Computed values

With RPBE on rescaled r2SCAN geometries, we obtain for a free-standing 0.66 nm thick (112) film of NbP (I41md) (6 atomic layers, unlike faces with the top one Nb-terminated, with 3.4 F atoms/nm² adsorbed in an ordered layer on the top face) (remark: this method missed its lab check on elements' work functions) a mean work function φ (upper and lower surfaces) of 4.33 eV.
Calculations on a freestanding [110]-oriented nanowire, 0.44 nm in diameter, of Ru-Al compound Ru2Al3 (I4/mmm, #139) (5 atoms/cell, cell formula Al3Ru2) with r²SCAN (remark: this method missed its lab check on elements' work functions; magnetic here, unlike the bulk, perhaps spuriously) yield a WF of 4.32 eV.
With r2SCAN+rVV10, we obtain for bare ZrN(100) following bromine adsorption, 14.3 × 10¹⁴ cm⁻² Br added (lateral cell area of 0.84 nm²) (remark: a rebuilt layer, which a real surface needn't reach; its electronic state is in doubt) a work function (WF) of 5.24 eV and a Φ(modified) − Φ(unmodified) of 2.95 eV.
With rev-vdW-DF2, we obtain for an adlayer of CH3O on the Al-terminated (110) surface of D0₂₃-type ZrAl3 (simulation cell of 1.47 nm² in the surface plane) a φ (coverage 5.4 nm⁻²) of 2.55 eV and a Bader net charge per adsorbed species (mean) at 5.4/nm² of -0.97 e.
With rev-vdW-DF2, we obtain for Ti5Si3(0001) slab with Si/Ti termination and a NH2 adsorbate layer (simulation cell of 1.44 nm² in the surface plane) (remark: the surface itself rearranges; the program warned about an electronic state) a φ (coverage 12.5 nm⁻²) of 2.54 eV and a Bader net charge per adsorbed species (mean) at 12.5/nm² of -0.72 e.
Calculations on a suspended (110)-oriented film, 0.64 nm in thickness, of Os-Al compound OsAl (Pm-3m, #221) (thickness of 3 atomic planes) with r²SCAN (remark: this method missed its lab check on elements' work functions) yield a WF of 4.85 eV.
Calculations on Br/Nb(110) with 13.0 Br atoms nm⁻² adsorbed on the originally clean surface (lateral cell area of 0.92 nm²) with r2SCAN+rVV10 (remark: a rebuilt layer, which a real surface needn't reach; this method missed its lab check on level shifts) yield a work function (WF) of 5.01 eV and a Φ(modified) − Φ(unmodified) of 0.32 eV.
With rev-vdW-DF2//r2SCAN+rVV10, we obtain for initially bare W(110), after adsorbing 1.2 I per nm² (0.85 nm² cell) (remark: r2SCAN+rVV10 missed its lab check on level shifts) a work function (WF) of 4.58 eV and a Φ(modified) − Φ(unmodified) of -0.42 eV.
Calculations on an adlayer of cod on Al/Cu-terminated η2-CuAl(001) (axes b < c < a) (1.48 nm² cell, cod: 1,5-cyclooctadiene) with rev-vdW-DF2 (remark: a forced packing, past saturation) yield a φ (coverage 3.4 nm⁻²) of 4.44 eV, a Bader net charge per adsorbed species (mean) at 3.4/nm² of -1.07 e, a φ (coverage 4.1 nm⁻²) of 4.10 eV and a Bader net charge per adsorbed species (mean) at 4.1/nm² of -0.87 e.
With RPBE on rescaled r2SCAN geometries, we obtain for a freestanding [100]-oriented nanowire, 0.58 nm in diameter, of Pt-Al compound PtAl2 (Fm-3m, #225) (9 atoms/cell, cell formula Al6Pt3) (remark: this method missed its lab check on elements' work functions; counted from a Fermi level inside its gap) a WF of 4.19 eV.
Calculations on a free-standing 2.03 nm diameter [110] nanowire of Al3Sc (Pm-3m) (110 atoms per repeat, as Al82Sc28) with PBEsol on rescaled r2SCAN geometries (remark: this method missed its lab check on elements' work functions) yield a WF of 4.05 eV.
Calculations on reconstructed clean C54-TiSi2(001) after adsorption of 7.7 S per nm² (lateral cell area of 1.57 nm²) with r2SCAN+rVV10 (remark: a rebuilt layer, which a real surface needn't reach) yield a work function (WF) of 4.65 eV and a Φ(modified) − Φ(unmodified) of 0.14 eV.
Calculations on initially bare Ru(10-10), after adsorbing 26.2 H per nm² (0.92 nm² cell) with RPBE//r2SCAN+rVV10 (remark: r2SCAN+rVV10 missed its lab check on level shifts; r2SCAN+rVV10's magnetism here may be an artefact) yield a work function (WF) of 4.73 eV and a Φ(modified) − Φ(unmodified) of 0.16 eV.